Simulation summary

Compound  Space group  System  Method  Result
Nb₅Mo₃  P4/mmm, tetragonal  (110) surface, t_film = 4.5 Å  HSE06  near-Fermi-level density of states (DOS, window half-width ≈ 0.2 eV) 1.060 states/eV per atom
Y₄AlCl₅  C2/m, monoclinic  -  AM05  near-Fermi-level density of states (DOS, window half-width ≈ 0.2 eV) 0.370 states/eV per atom
Mo₂Cr  P3̄m1, trigonal  -  SOGGA  near-Fermi-level density of states (DOS, window half-width ≈ 0.2 eV) 0.705 states/eV per atom; mean Fermi speed 5.935 10⁵ m/s
Nb₆CP₂  C2/m, monoclinic  (110) surface, t_film = 12.7 Å  HSEsol  near-Fermi-level density of states (DOS, window half-width ≈ 0.2 eV) 0.435 states/eV per atom
Y₃AsS₂  Immm, orthorhombic  (100) surface, t_film = 3.9 Å  PBEsol  near-Fermi-level density of states (DOS, window half-width ≈ 0.2 eV) 0.720 states/eV per atom
TaW₃Si₈  C2/m, monoclinic  (001) surface, t_film = 4.0 Å  PBEsol  near-Fermi-level density of states (DOS, window half-width ≈ 0.2 eV) 0.891 states/eV per atom
ScTaRuFe  F-43m  -  LDA  near-Fermi-level density of states (DOS, window half-width ≈ 0.2 eV) 0.278 states/eV per atom
YRh2B2C  I4/mmm  (100) surface, 3.7 Å film  rev-vdW-DF2  near-Fermi-level density of states (DOS, window half-width ≈ 0.2 eV) 0.407 states/eV per atom